ZrTi2Se6 [C2/m], sheet, 1 layer; HISS+SOC; theoretical min. direct gap: 0.785 eV
monoclinic Mg₂HgSe₃ [Cc, No. 9]; MVS; theoretical min. direct gap: 2.555 eV
rhombohedral AlBAs₂ [R3m, No. 160]; DFT-LDA; theoretical min. direct gap: 0.608 eV
Cs2SnCl4Br2 [I4/mmm], (100) surface, 11.3 Å film; HSEsol; theoretical min. direct gap: 3.558 eV
TeS2 [C2], sheet, 2 layers; sX-LDA; theoretical min. direct gap: 2.412 eV
rhombohedral In₅NP₄(11-20) [R3m, No. 160], 6.1 Å thick layer; HISS; theoretical min. direct gap: 1.849 eV
monoclinic Cs₂SnHg₂Te₄(010) [C2/m, No. 12], 9.4 Å thick layer; hybrid DFT (HSE06); theoretical min. direct gap: 1.348 eV
orthorhombic CaZrO₃ [Cmcm, No. 63]; HISS; theoretical min. direct gap: 5.651 eV
tetragonal Cs₂PtHgBr₆(100) [I4/mmm, No. 139], 3.9 Å thick layer; HSE12; theoretical min. direct gap: 2.763 eV
monoclinic LiH₂N [C2/c, No. 15], atomically thin sheet, thickness of 3 layers; r2SCAN+D3(BJ); theoretical min. direct gap: 3.253 eV
orthorhombic SnSi₂Ge₃(010) [Cmc2₁, No. 36], hydrogen-terminated film, 10.5 Å thick; DFT (r2SCAN); theoretical min. direct gap: 0.333 eV
orthorhombic Sr₂OTe(110) [Cmcm, No. 63], 12.2 Å thick layer; HISS; theoretical min. direct gap: 2.715 eV